{"formula": "TiCs3Cl7", "sg": "P4/mbm", "xc": "r²SCAN+rVV10", "electron density of states mass [m_e]": 14, "effective density of conduction states at 300 K [per cm³]": 1.3e+21, "distance to the next conduction band [eV]": 0.00, "hole mass [m_e]": 4.3, "hole density of states mass [m_e]": 17, "effective density of valence states at 300 K [per cm³]": 1.8e+21}
{"formula": "C14H11NO2S", "sg": "P-1", "xc": "r²SCAN+rVV10", "electron density of states mass [m_e]": 9.5, "effective density of conduction states at 300 K [per cm³]": 7.4e+20, "distance to the next conduction band [eV]": 0.00, "hole mass [m_e]": 6.2, "hole density of states mass [m_e]": 10, "effective density of valence states at 300 K [per cm³]": 8.5e+20}
{"formula": "LaAgC2O6", "sg": "C2/c", "xc": "r2SCAN meta-GGA", "electron density of states mass [m_e]": 0.85, "effective density of conduction states at 300 K [per cm³]": 2e+19, "distance to the next conduction band [eV]": 0.63, "hole mass [m_e]": 14, "hole density of states mass [m_e]": 23, "effective density of valence states at 300 K [per cm³]": 2.8e+21}
{"formula": "gudmundite (FeSbS)", "xc": "r2SCAN meta-GGA", "electron density of states mass [m_e]": 7.7, "effective density of conduction states at 300 K [per cm³]": 5.4e+20, "distance to the next conduction band [eV]": 0.00, "hole mass [m_e]": 2.0, "hole density of states mass [m_e]": 4.1, "effective density of valence states at 300 K [per cm³]": 2.1e+20}
{"formula": "Mo2Si4O23P4", "sg": "P-1", "xc": "r²SCAN+U", "electron density of states mass [m_e]": 16, "effective density of conduction states at 300 K [per cm³]": 1.6e+21, "distance to the next conduction band of its spin [eV]": 0.05, "hole mass [m_e]": 6.9, "hole density of states mass [m_e]": 13, "effective density of valence states at 300 K [per cm³]": 1.1e+21}
{"formula": "SrV2(PO4)2·2H2O", "sg": "C2/m", "xc": "r²SCAN+U", "electron density of states mass [m_e]": 0.51, "effective density of conduction states at 300 K [per cm³]": 9.1e+18, "distance to the next conduction band of its spin [eV]": 0.87, "hole mass [m_e]": 9.7, "hole density of states mass [m_e]": 9.6, "effective density of valence states at 300 K [per cm³]": 7.5e+20}
{"formula": "MnNiMg30O32", "sg": "P4/mmm", "xc": "r²SCAN+U", "electron density of states mass [m_e]": 14, "effective density of conduction states at 300 K [per cm³]": 1.3e+21, "distance to the next conduction band of its spin [eV]": 0.01, "distance to the conduction bottom of the other spin [eV]": 0.77, "hole mass [m_e]": 22, "hole density of states mass [m_e]": 10}
{"formula": "zinc silicate", "sg": "R-3", "xc": "r2SCAN meta-GGA", "electron density of states mass [m_e]": 0.39, "effective density of conduction states at 300 K [per cm³]": 6.1e+18, "distance to the next conduction band [eV]": 2.74, "hole mass [m_e]": 5.0, "hole density of states mass [m_e]": 4.0, "effective density of valence states at 300 K [per cm³]": 2e+20}
{"formula": "InMgKP2", "sg": "C2/m", "xc": "r²SCAN+rVV10", "electron density of states mass [m_e]": 0.24, "effective density of conduction states at 300 K [per cm³]": 3e+18, "distance to the next conduction band [eV]": 0.92, "hole mass [m_e]": 1.1, "hole density of states mass [m_e]": 3.1, "effective density of valence states at 300 K [per cm³]": 1.4e+20}
{"formula": "RbNbMoO6", "sg": "P3", "xc": "r2SCAN meta-GGA", "electron density of states mass [m_e]": 18, "effective density of conduction states at 300 K [per cm³]": 2e+21, "distance to the next conduction band [eV]": 0.12, "hole mass [m_e]": 7.4, "hole density of states mass [m_e]": 7.9, "effective density of valence states at 300 K [per cm³]": 5.6e+20}
{"formula": "Y2LiNaTe4", "sg": "P2/m", "xc": "r²SCAN+rVV10", "electron density of states mass [m_e]": 1.1, "effective density of conduction states at 300 K [per cm³]": 2.8e+19, "distance to the next conduction band [eV]": 0.01, "hole mass [m_e]": 0.60, "hole density of states mass [m_e]": 1.1, "effective density of valence states at 300 K [per cm³]": 2.8e+19}
{"formula": "La2N2Se", "sg": "C2/c", "xc": "r2SCAN meta-GGA", "electron density of states mass [m_e]": 0.53, "effective density of conduction states at 300 K [per cm³]": 9.7e+18, "distance to the next conduction band [eV]": 0.80, "hole mass [m_e]": 0.73, "hole density of states mass [m_e]": 2.5, "effective density of valence states at 300 K [per cm³]": 1e+20}
{"formula": "LiRbN2H4S2O6", "sg": "P-1", "xc": "r2SCAN meta-GGA", "electron density of states mass [m_e]": 0.55, "effective density of conduction states at 300 K [per cm³]": 1e+19, "distance to the next conduction band [eV]": 1.30, "hole mass [m_e]": 27, "hole density of states mass [m_e]": 12, "effective density of valence states at 300 K [per cm³]": 1e+21}
{"formula": "cupric oxide", "sg": "P42/mmc", "xc": "r2SCAN meta-GGA", "electron density of states mass [m_e]": 3.3, "effective density of conduction states at 300 K [per cm³]": 1.5e+20, "distance to the next conduction band of its spin [eV]": 0.75, "hole mass [m_e]": 1.5, "hole density of states mass [m_e]": 2.7, "effective density of valence states at 300 K [per cm³]": 1.1e+20, "lab value": "CuO (monoclinic, C2/c): hole mass 0.5 m_e (polycrystal, 4.2 K, polaron mass, photoexcited holes, 35 GHz, cyclotron resonance)"}
{"formula": "KTiVCl6", "sg": "C2/c", "xc": "r²SCAN+U+rVV10", "electron density of states mass [m_e]": 16, "effective density of conduction states at 300 K [per cm³]": 1.7e+21, "distance to the next conduction band of its spin [eV]": 0.00, "hole density of states mass [m_e]": 25, "effective density of valence states at 300 K [per cm³]": 3e+21, "distance to the next valence band of its spin [eV]": 0.00}
{"formula": "Tl2NaPS4", "sg": "I-42m", "xc": "r²SCAN+rVV10", "electron density of states mass [m_e]": 0.87, "effective density of conduction states at 300 K [per cm³]": 2e+19, "distance to the next conduction band [eV]": 1.23, "hole mass [m_e]": 1.0, "hole density of states mass [m_e]": 1.7, "effective density of valence states at 300 K [per cm³]": 5.5e+19}